Calculated properties

At the r²SCAN+rVV10//rev-vdW-DF2 level, the elementary reaction ZrF₄(ads) + SiCl₃(ads) → ZrF₃(ads) + SiCl₃F(ads) on the Si-terminated (021) surface of ZrSi₂ in the c < a < b setting (remark: this method puts whole depositions too far uphill) shows a ΔE_rxn (species adsorbed separately) of 0.85 eV.

At the r²SCAN on HSE06 geometries level, a Sc_Hf center in ferroelectric orthorhombic HfO₂ (charge +1, spin 1, about C1 symmetry, nucleus: O with 1 Sc at 2.15 Å and 2 Hf at 2.23 to 2.25 Å, with the most spin, mean of 2 alike) (remark: a lower, rearranged state exists; the electron may be partly the host's own; in a test radical the isotropic part was over 25% off the all-electron value) shows an isotropic ¹⁷O hyperfine constant A_iso of -43.6 MHz and an anisotropic part b of the ¹⁷O hyperfine interaction (A∥ = a_iso + 2b) of -53.6 MHz.

At the RPBE//r²SCAN+rVV10 level, the etch step (*NH)(*O)SiF2 + HF(g) + NH3(g) → (*NH)SiF3 + *OH + NH3(g) (HF breaking the Si-O back bond, with NH3 as the proton's relay; once the site has reacted with 1 HF) on amorphous Si₂N₂O with NH₂, OH and NH surface densities of 1.7, 3.4 and 3.4 nm⁻², respectively (at the Si initially bonded to F at 1.58 and 1.60 Å, O at 1.62 Å and N at 1.68 Å, breaking its 1.62 Å bond, 1.18 nm² cell) (remark: r2SCAN+rVV10 missed its lab check on barriers; a higher saddle may lie on the way; its edge-sharing tetrahedra may be unusually reactive; one patch of a glass that a learned potential made; one site of one small amorphous model; the surface is metastable, as it has a lower form) shows an energy of the transition state with respect to the infinitely separated reactants of 1.25 eV and an E(TS) − E(adsorbed products) of 1.14 eV.

At the DFT-HSE06 level, Sc on Al's site next to interstitial H in wurtzite AlN (P63mc) (charge 0, spin 1/2, about Cs symmetry, nucleus: N with 3 Al at 1.87 to 1.88 Å, 1 Sc at 2.11 Å and 1 H at 2.15 Å, 2.15 Å from the atom with the most spin) (remark: this charge is never the stable one) shows a local p-channel spin population (PAW-sphere projection) of 0.046 electrons.

At the DFT-r2SCAN level, an O atom (bonded to 3 In; 3.38 Å from the defect) at an O vacancy (charge 0; the missing O was bonded to 2 In and 1 Ga; nearest metals Ga at 1.6 Å, In at 2.0 Å, In at 2.3 Å, In at 3.6 Å and In at 3.7 Å) in indium gallium oxide (amorphous, 1 In per 1 Ga) (remark: such values missed their lab check; a learned potential made the glass) shows a C_Q(¹⁷O) of 5.79 MHz and an electric-field-gradient (EFG) asymmetry η of 0.41.

At the LAK ΔSCF on r²SCAN geometries level, an In atom (with a share of the trapped electrons; neighbours O at 2.18, 2.29, 2.35 and 2.51 Å; nearest metal Zn at 2.63 Å; 2.6 Å from the defect) at interstitial H (charge -1; as a hydroxyl; nearest metals Zn at 2.5 Å, In at 2.5 Å, Zn at 2.5 Å, In at 2.6 Å and Zn at 2.6 Å) in InGaZnO₄ quenched into the amorphous state at 3 K ps⁻¹ (remark: not checked against measurements; a learned potential made the glass; it may ionize in a larger cell; metals trap two of the electrons, and in HSE06 such forms are almost never as stable as charge +1; includes a lasting rearrangement of the glass; without the cell's charged background, about 0.2 eV higher per unit of positive charge) shows a ΔBE(In 3d) relative to the In mean in the defect-free film of -0.35 eV.

According to ωB97M-V//ωB97X-D3(BJ), the gas-phase dissociative electron attachment e⁻ + SnCpCl3 → SnCpCl2⁻ + Cl (remark: not checked against measurements) has a 0 K thermochemical limit for the reaction of -0.11 eV.

At the LAK on r²SCAN geometries level, an O atom (bonded to 2 In and 2 Zn; 3.86 Å from the defect) at interstitial H (charge -1; as a hydroxyl; nearest metals Zn at 2.3 Å, Zn at 2.4 Å, Zn at 2.4 Å, In at 2.7 Å and Zn at 2.8 Å) in indium zinc oxide (amorphous, 1 In per 3 Zn) (remark: such values missed their lab check; a learned potential made the glass; it may ionize in a larger cell; metals trap two of the electrons, and in HSE06 such forms are almost never as stable as charge +1; includes a lasting rearrangement of the glass) shows a C_Q(¹⁷O) of 2.74 MHz.

According to rev-vdW-DF2, the band of the C-H stretch of CH2 bonded to C and two Mo (the lower in wavenumber of 2 such; one mode per cell) at the reacting site after the step Et* → CH2=CH2* + H* (earlier: Et is adsorbed alone) on clean Mo(110) (simulation cell of 1.1 nm²) (remark: the product may have lower forms) has an average length of the stretching bonds of 1.137 Å.

According to ωB97M-V/SMD//B3LYP-D4, the aqueous cleavage of the Si-Ge bond of Si(OH)2-Ge on an edge of a ten-atom cage cut from silicon and capped with H, as on a (100) face, with Si elsewhere (a cluster model of SiGe) by water (associative route in pure H₂O, 3 explicit waters in addition to the reactants) (remark: this method missed its lab check) has a relative Gibbs energy of the pre-reactive complex (25 °C, separated reactants as zero) of 8.0 kJ mol⁻¹, a G(TS1) − G(separated reactants) for Si–O formation at 25 °C of 48.7 kJ mol⁻¹, a ΔG(INT1, adduct) at 25 °C relative to separated reactants of 45.9 kJ mol⁻¹, a G_rel of transition state 2 (H transfer and Si–Ge bond rupture, 25 °C, zero at the isolated reactants) of 48.4 kJ mol⁻¹, a second-intermediate free energy referenced to the free reactants (bond broken, entering group bonded to the centre, 25 °C) of 42.6 kJ mol⁻¹ and a ΔG‡ of TS3 (step with 2 H transfers) with respect to the separated reactants at 25 °C of 47.0 kJ mol⁻¹.

According to DFT-r2SCAN, a Zn atom (bonded to 4 O; 3.52 Å from the defect) at interstitial H (charge -1; as H on metal; nearest metals Zn at 1.6 Å, In at 1.9 Å, In at 3.1 Å, In at 3.3 Å and Zn at 3.5 Å) in amorphous In-Ga-Zn oxide (In:Ga:Zn = 2:1:3) (remark: such values missed their lab check; a learned potential made the glass; usually not the lowest form at this charge) has a C_Q(⁶⁷Zn) of 20.9 MHz and an electric-field-gradient (EFG) asymmetry η of 0.29.

According to optB88-vdW//rev-vdW-DF2, the reaction SiH3OCH(CH3)2* → CH3CH(CH3)O* + SiH3* on Si/Ti-terminated C54-TiSi2(131) (axes a < b < c) (remark: the same calculation in rev-vdW-DF2 missed its lab check; no saddle, as the path falls straight to the products; the top lies below the separated reactants or products) has an E_max(proposed path) − E(adsorbed reactant) of -0.07 eV and an E_max of the proposed path vs. gas-phase reactant of -1.96 eV.

According to DFT-r2SCAN, Be on C's site next to interstitial H in C (Fd-3m) (net spin 1 μB at charge 0 and 0 μB at charge -1) (remark: this method missed its lab check) has a (-/0) defect level above the top of the valence band of 0.45 eV and a (-/0) defect level below the bottom of the conduction band of 3.90 eV.

According to harmonic transition-state theory on optB88-vdW//rev-vdW-DF2, the reaction Ni(iPr-dad)2* → Ni(CH3CH(CH3)NCHCHNC(CH3)CH3)(iPr-dad)* + H* on Ni(111) (iPr-dad: 1,4-diisopropyl-1,4-diazabutadiene) (remark: the same calculation in rev-vdW-DF2 missed its lab check on barriers; the barrier may be far too high, as the path may not begin at the reactant's lowest pose) has a log10(k1/s⁻¹), forward step, T = 200 °C of 6.8, a log10(k1/s⁻¹), forward step, T = 300 °C of 8.0, a log10(k1/s⁻¹), forward step, T = 400 °C of 8.9 and a log10 of the reaction probability per gas-surface collision at 300 °C of 0.0.

According to PBEsol ΔSCF on r²SCAN+rVV10 geometries, a surface Ru atom (bonded to 9 Ru, and to N of the adsorbate; 1.1 Å below the adsorbate-free surface's top heavy atom) beside intact adsorbed HNEt2 on Ru(0001) with a quarter monolayer of atomic oxygen adsorbed at hcp hollows in a (2×2) arrangement (areal coverage of 0.99 per square nanometer) (remark: its lab check passed, but had no case like this) has a BE(Ru 3d5/2) relative to the Fermi edge with single-line experimental calibration of 279.71 eV and an EB(Ru 3d5/2) − EB(substrate Ru 3d5/2) of -0.28 eV.

At the r²SCAN+rVV10//rev-vdW-DF2 level, solid Pd(C11H5F6N2)(hfac) (C11H5F6N2 has SMILES FC(F)(F)c1cc(C(F)(F)F)c(-c2ccccn2)[n-]1) (crystal of discrete molecules packed in P1̄, 8 f.u. in the primitive cell) (remark: the same calculation in rev-vdW-DF2 missed its lab check on differences between like compounds) shows a ΔE_sub (static, no vibrations) of 165.8 kJ mol⁻¹ and a Δ_subH at 298 K (approximated by static Δ_subE − 2RT) of 160.9 kJ mol⁻¹.

At the DFT-r2SCAN level, N on O's site near the interface of amorphous SiO2 on amorphous InGaZnO4 (6.5 Å into the amorphous InGaZnO4 from interface 1) (remark: one site in one model; a metastable level in HSE06; the glass itself may hold the carrier; includes a wider rearrangement of the stack; an unsure charge correction; the same calculation in HSE06 missed its lab check) shows a trap energy ET − EV for the +3/+2 transition, with respect to the a-InGaZnO₄ valence band of 1.11 eV.

At the r²SCAN ΔSCF level, amorphous In-Ga-Zn oxide (In:Ga:Zn = 2:3:1) (defect-free) (remark: such values missed their lab check; a learned potential made the glass) shows a shift in mean EB(O 1s) − EB(In 3d) with respect to crystalline In₂O₃, largest of 8 quenched samples of 0.29 eV, a sample-to-sample variation (1σ) of the shift in the average O 1s minus In 3d binding-energy separation for 8 quenched samples of 0.09 eV, a ΔΔE_B(O 1s − Zn 2p), atom-averaged, relative to crystalline ZnO, mean over 8 quenched samples of -0.27 eV, a change in the mean O 1s − Zn 2p binding-energy difference relative to crystalline ZnO, lowest of 8 quenched samples of -0.47 eV, a shift in mean EB(O 1s) − EB(Zn 2p) with respect to crystalline ZnO, largest of 8 quenched samples of -0.10 eV and a sample-to-sample variation (1σ) of the shift in the average O 1s minus Zn 2p binding-energy separation for 8 quenched samples of 0.13 eV.

According to r²SCAN with semicore states, an O atom (bonded to 2 Ga and 1 Zn at 1.82 to 1.94 Å) (the higher in coupling of 2 such) in amorphous Ga-Zn oxide (Ga:Zn = 1:1) (defect-free, quenched sample 7) (remark: such values missed their lab check; a learned potential made the glass) has a C_Q(¹⁷O) of 5.79 MHz.

At the DFT-r2SCAN level, germanium at the Σ17 (410)[001] symmetric tilt boundary in face-centered cubic copper (1 solute atom per 0.79 nm²) (remark: only its sign was checked against measurements) shows an effect of solute on work of separation, per solute atom, Rice-Wang (positive = cohesion-enhancing, negative = embrittling), ground-state solute site on either fracture surface of -0.60 eV and a ΔW_sep per unit area with the solute on its preferred fracture surface, at the most stable site of -0.12 J/m².

According to DFT-HSE06, carbon at an interstitial site near the interface of nitrided SiO₂ with the polar basal faces of 4H-SiC (5.5 Å into the amorphous SiO2 from interface 1, the Si face, (0001), of 4H-SiC against nitrided SiO2, bonded to 1 O + 1 Si at charge +2, bonded to 1 O + 2 Si at charge -1) (remark: one site in one model; includes a wider rearrangement of the stack; this method missed its lab check) has a thermodynamic charge-state transition energy (+2/0) measured from the valence band top of 4H-SiC of 0.50 eV, an E_CBM − ε(+2/0) in 4H-SiC of 2.63 eV, a trap energy ET − EV for the +2/0 transition, with respect to the a-SiO₂ valence band of 3.01 eV and a (+2/0) charge transition level below the CBM of amorphous SiO₂ of 4.46 eV.

At the r²SCAN+rVV10//rev-vdW-DF2 level, CH₃NH₂ adsorbed on the Al/Cu-terminated (001) surface of η2-CuAl, indexed with b < c < a (remark: the same calculation in rev-vdW-DF2 missed its lab check) shows an adsorbate binding energy (negative = attractive) of -1.47 eV and a formation energy taking CH₄(g), NH₃(g) and H₂(g) as reference states of -0.32 eV.

At the DFT-PBEsol level, CoAl (Pm-3m) (in shear on (110) along [001], other stresses relaxed) (remark: the same calculation in r2SCAN missed its lab check) shows an ideal shear strength τ_max (first peak of true stress vs. strain) of 22.8 GPa.

According to r²SCAN+rVV10, the etch step (*Si)GeCl3 + *Ge-Cl → *Si + *Ge + GeCl4(g) (GeCl4 leaving, with a neighbour's Cl; once the site has reacted with 2 Cl2) on (100)-oriented Si₀.₅Ge₀.₅ with a 2×1 surface whose dimer atoms each carry one Cl (at the Ge that starts bonded to Cl at 2.18, Cl at 2.18, Cl at 2.19, Cl at 2.78 and Si at 2.53 Å, whose 2.53 Å bond breaks, 1.22 nm² cell) (remark: includes the strain of a crowded layer; its k-points omit Γ, so the gap may be too wide; may include the relief of strain in an etched pit; one random arrangement of the alloy) has a position of the slab's highest occupied electronic level after the step and loss of any gaseous product (vacuum level set to zero) of -6.33 eV and a position of the slab's lowest empty electronic level after the step and loss of any gaseous product (vacuum level set to zero) of -5.61 eV.

At the DFT-PBEsol level, the band of the bend of GaH bonded to three N (mixed with the antisymmetric Ga-N stretch of NH bonded to three Ga; skeletal bend at NH bonded to three Ga; one mode per cell) at the reacting site before the step H* + H* → H2(g) (at two bonded surface atoms (Ga-H and N-H)) on otherwise clean GaN(10-10) (1.3 nm² cell) (remark: not checked against measurements) shows a per-cell infrared absorption intensity for light polarized normal to the surface of 5.2 km/mol.

According to DD-RSH-CAM, Nb on Al's site in InAl3P4 (P-43m) (an ordered alloy) has a free-to-bound emission linewidth at room temperature (electron capture in charge state +1) of 0.25 eV.

According to r²SCAN on HSE06 geometries, Al_Si-Si_C in 4H-SiC (4H polytype, charge 0, spin 1/2, on the quasi-cubic site of C and the quasi-cubic site of Si, about C3v symmetry, nucleus: C with 4 Si at 1.87 to 1.90 Å, 3.2 Å from the atom with the most spin, mean of 3 alike) has a net unpaired spin inside the atomic Voronoi polyhedron of 0.032 electrons.

According to rev-vdW-DF2, the saddle point for N migration into the W(110) surface (most weakly held atom of an adsorbed N layer, 10.5 atoms per nm² (6 per cell), remainder left on the surface, between the shallow (≤ 2.15 Å) and deeper (2.15–4.3 Å) minima, both lowest-energy sites) has a vibrational wavenumber of N in the frozen host (lower of two modes normal to the path) of 631 1/cm and a ν⊥(N) (higher of two modes perpendicular to the path, fixed host) of 731 1/cm.

At the HSE06 on r²SCAN+rVV10 geometries level, polar orthorhombic (Pca21) Hf₀.₅Zr₀.₅O₂ with Ba on 3.12% of the cation sites and compensating vacancies on 1.56% of the O sites ((001) film under +3% biaxial strain, one quasirandom Zr₁₆Hf₁₅BaO₆₃ supercell, lowest of the unconstrained polarization-reversal paths found, 32 f.u. reversed) shows a computed band gap (at the transition state) of 5.24 eV.

At the ωB97M-V//ωB97X-D3(BJ) level, the gas-phase reaction Ru(C2H5)Cp(CO)2 + C6H5OH → Ru(OC6H5)Cp(CO)2 + C2H6 (second reactant: a molecular model of a phenolic hydroxyl; surface modeled: an oxidised carbon mask, or a resist) shows an Eckart tunnelling factor κ at 100 °C for the highest TS of 1.9, an Eckart tunnelling factor κ at 200 °C for the highest TS of 1.5, an Eckart tunnelling factor κ at 300 °C for the highest TS of 1.3 and an Eckart tunnelling factor κ at 400 °C for the highest TS of 1.2.

At the rev-vdW-DF2 level, dissociation of adsorbed SiHCl₃ into adsorbed SiHCl₂ and adsorbed Cl on Ni-terminated δ-Ni₂Si(100), axes ordered b < a < c, at a CO precoverage of 5.7 nm⁻² (A = 1.05 nm²) (remark: the saddle has no imaginary mode on a rigid slab; the layer rearranges into a higher form than its reference, and a lower one may exist; the barrier may be too low, as DFT didn't follow the whole path) shows a transition-state Si–Cl bond length for the bond being broken of 3.11 Å, a Bader charge on the adsorbate in the transition state (net) of -0.46 e and a zero-point energy contribution to the forward activation barrier of 0.00 eV.

According to harmonic transition-state theory on r²SCAN+rVV10//rev-vdW-DF2, the reaction NiCp(NO)* → Ni(NO)* + (Cp)* on Si-terminated NiSi2(111) precovered with 5.2 I per nm² (1.15 nm² cell) (remark: the same calculation in rev-vdW-DF2 missed its lab check on clean surfaces' barriers; an adsorbed state may be short-lived; may be too fast, as any rise to the separated fragments isn't counted) has a log10(k1/s⁻¹), forward step, T = 200 °C of 4.8, a log10(k1/s⁻¹), forward step, T = 300 °C of 6.3 and a log10(k1/s⁻¹), forward step, T = 400 °C of 7.3.